DFT results

1. ordered Hf$_{0.5}$Zr$_{1.5}$Hg (P4mm), with the lattice vectors of HfZr$_3$Pt$_2$: HISS theoretical band gap 0.00 eV
2. SnCu$_2$Au$_3$ (R32): PET-OMat-S (machine-learned potential) (remark: doubtful: the cell is unstable against strain in DFT) elastic constant C11 93.96 GPa, elastic constant C12 95.35 GPa, elastic constant C13 85.65 GPa, elastic constant C33 159.5 GPa, elastic constant C44 1.28 GPa
3. ZnHg$_2$MgTe$_2$S$_2$ (Fmm2): HSE density 5.988 g/cm³, mean distance to the nearest neighbour 2.529 Å, lattice constant a 8.600 Å, lattice constant b 8.679 Å, lattice constant c 12.04 Å, mean distance from S to its 4 nearest neighbours 2.534 Å
4. Si$_3$Te$_4$ (R-3m): r2SCAN+rVV10 (remark: doubtful) density of states within about 0.2 eV of the Fermi level 0.391 states/eV per atom